Cd4HgSe2Te3 [Imm2]; Stillinger-Weber (force field); G_VRH: 21.82 GPa; Hill Young's modulus E_H: 56.61 GPa; Poisson's ratio (Hill): 0.297; isotropic aggregate V_P: 3.458 km/s; polycrystalline shear wave velocity: 1.859 km/s; Debye temperature from elastic constants: 196.1 K
CdHf3N4 [Pm-3m]; PET-MAD-S 1.6 (machine-learned potential); lowest optical-branch frequency at the BZ center (negative for an imaginary mode): 112.0 1/cm
LiHfIrSn [F-43m]; PET-OMAD-S (machine-learned potential); formation energy: -0.72 eV/atom
W4Rh [I4/m]; MS-PBEl; electronic density of states near the Fermi level (within about 0.2 eV): 1.037 states/eV per atom
In3P2As [Pmn21]; DFT (PBEsol); Debye temperature from elastic constants: 273.6 K
MgSnPbTe3 [Imm2]; PET-OMAD-S (machine-learned potential); formation energy: -0.48 eV/atom
Ti6ReMoNi4 [I4/mmm]; optB88-vdW; formation energy: -0.38 eV/atom
Si7C [Amm2], +3.38% shear, axes [100] and [001]; GFN1-xTB (tight binding) (remark: doubtful: this method may have relaxed the cell to another structure than the given one; without LO-TO splitting); highest optical phonon frequency at Γ: 511 1/cm
YAl3N4 [I-42m]; optB88-vdW; formation energy: -1.69 eV/atom
Ti2Pt2NiCuAl2 [P-4m2]; hybrid DFT (HSE06); electronic density of states near the Fermi level (within about 0.2 eV): 0.393 states/eV per atom; G_VRH: 29.45 GPa; Hill Young's modulus E_H: 83.91 GPa; c11: 274.5 GPa; c12: 109.4 GPa; c13: 173.1 GPa
LiMgP [P63mc]; LAK (remark: doubtful: it includes the strain energy of another functional's geometry); formation energy: -0.76 eV/atom
ordered Cs1.5Rb0.5Te [P-4m2]; DFT (r2SCAN); calculated minimum direct band gap: 2.196 eV
KBrF2 [P63/mmc]; BLYP; bulk modulus: 18 GPa
Ag2AuSbTe4 [I-42m]; DFT (r2SCAN) (remark: without LO-TO splitting); highest optical phonon frequency at Γ: 165 1/cm
In5Sn [C2/m]; DFT (r2SCAN); bulk modulus: 40 GPa
Co2GaBiO6 [R3]; hybrid DFT (HSE06) (remark: not the ground state); volume: 10.7 Å³/atom